Sn2Ge4Te3Se3 [Cm, #8]
functional: DFT (r2SCAN)
effective mass of electrons: 0.14 mₑ

Sc8AlGaN10 [P-1, #2]
functional: DFT (LDA)
remark: doubtful: the gap is so narrow that the bands may be inverted
effective mass of electrons: 0.27 mₑ

SnHgSe2 [Cm], sheet, 2 layers
functional: PBE+D3
effective mass of electrons: 0.28 mₑ

In2GaAlN4 [Cm, #8]
functional: DFT (PBE)
effective mass of electrons: 0.11 mₑ